Computed values

CsRbAuCl(11-20) [R3m], 12.0 Å film
functional: DFT-HSE06
ionization potential: 4.75 eV

Pb4SnS2Se3 [Cm], (010) surface, 8.5 Å film
functional: DFT-r2SCAN
ionization potential: 4.55 eV

PbMnBr₄ [P2/m], sheet, 3 layers
functional: r2SCAN+D3(BJ)
ionization potential: 6.75 eV

CsHg₂InSe₄(001) [I222], 13.8 Å film
functional: WC
ionization potential: 5.56 eV

NiAu2Sb6 [P-31m], (11-20) surface, 6.8 Å film
functional: optB88-vdW
ionization potential: 4.92 eV

Zr₂N₂Se(10-11) [P6₃/mmc], 6.1 Å film
functional: DFT-PBEsol
ionization potential: 5.79 eV

Cd₃Zn₂S₃Te₂(010) [Cm], 6.3 Å film
functional: AM05
ionization potential: 5.53 eV

Bi₂Sb₄STe₈ [Cm], sheet, 1 layer
functional: r2SCAN+rVV10
ionization potential: 5.22 eV

RbSr₂TaO₅(010) [Immm], 9.4 Å film
functional: HSE03+SOC
ionization potential: 5.55 eV

InGaAl₃Sb₅(11-20) [R3m], 4.4 Å film
functional: SCAN+rVV10
ionization potential: 5.18 eV

SnGeO₄(001) [C2/m], 14.8 Å film
functional: DFT-PBEsol
ionization potential: 8.27 eV

In₂Ga₂Se₃Te, neutral Se vacancy (site 3 of 3) in a sheet, 32-atom cell
functional: DFT-PBEsol
remark: doubtful
ionization potential: 5.54 eV

YTaIr₂Sb₂(100) [Pmn2₁], 11.2 Å film
functional: DFT (LDA)
ionization potential: 3.98 eV

bismuth selenide(100) [P2₁/m], 7.2 Å film
functional: DFT-HSE06
ionization potential: 6.04 eV

SrLaAuGe(110) [F-43m], 5.3 Å film
functional: WC
ionization potential: 2.45 eV

RbAuSe(100) [Cmcm], 6.8 Å film
functional: HISS
ionization potential: 5.27 eV